Within transition-state theory on optB88-vdW//r2SCAN+rVV10, the reaction Ru(EtCp)2 → RuC14H17* + H* (Ru(EtCp)2 = bis(ethylcyclopentadienyl)ruthenium) at a full inhibitor layer of aniline (bound by aniline → C6H6N* + H*; 1.4 per nm²) on dried amorphous SiO2, with strained, exposed Si and 1.4 free OH per nm² (1.45 nm² cell, gas at 10 Pa) (remark: not checked against measurements; one patch of a glass that a learned potential made; the slab has a lower form; with estimated vibrations) is found to have a Arrhenius activation energy of the reaction from the adsorbed state (250 °C) of 2.35 eV, a log10 of the rate constant of the reaction from the adsorbed state in s⁻¹ (250 °C) of -11.5, a log10 of the reverse rate constant in s⁻¹ (250 °C) of 3.4 and a log10 of the forward rate per site in s⁻¹, ignoring the reverse reaction (250 °C) of -15.0.
Within transition-state theory on r2SCAN+rVV10, the reaction O-H* + HfCl4 → O-HfCl3* + HCl at a full inhibitor layer of 1,2,4-triazole (bound by triazole + OH* → C2H2N3* + H2O; 4.2 per nm²), less one molecule per cell, on amorphous HfO2 with 6.7 OH per 100 Å² of surface (A = 1.19 nm², P = 10 Pa) (remark: not checked against measurements; an unconfirmed saddle; one patch of a glass that a learned potential made; with estimated vibrations) is found to have a Arrhenius activation energy of the reaction from the adsorbed state (250 °C) of 1.20 eV, a log10 of the prefactor of the reaction from the adsorbed state in s⁻¹ (250 °C) of 13.1, a log10 of the rate constant of the reaction from the adsorbed state in s⁻¹ (250 °C) of 1.5 and a log10 of the reaction probability per collision (250 °C) of -2.7.
Within transition-state theory on optB88-vdW//r2SCAN+rVV10, the reaction [C6H5S]* + Mo(CO)6 → [C6H5S]Mo(CO)5* + CO at a full inhibitor layer of benzenethiol (bound by PhSH → C6H5S* + ½ H2; 2.8 per nm²) on bare (100) face of TiN (A = 1.78 nm², P = 10 Pa) (remark: not checked against measurements; an unconfirmed saddle; its electronic state is in doubt; with estimated vibrations) is found to have a Arrhenius activation energy of the reaction from the adsorbed state (250 °C) of 1.06 eV and a log10 of the rate constant of the reaction from the adsorbed state in s⁻¹ (250 °C) of 0.4.